Calculated properties

monoclinic AlAs₂Ga₂InN₂ (Pm), at 6 GPa / PBEsol (remark: without LO-TO splitting) / ω_max(Γ) 625 cm^-1
orthorhombic O₃SeSnSr₂ (Ama2) / HSE06 (remark: without LO-TO splitting) / ω_max(Γ) 669 cm^-1
orthorhombic MoNi₂Pt (Pmm2) / PBEsol (remark: without LO-TO splitting) / ω_max(Γ) 263 cm^-1
antifluorite Li₂Te, ε_biax = -1.5% in the (001) plane / PBEsol (remark: without LO-TO splitting) / ω_max(Γ) 318 cm^-1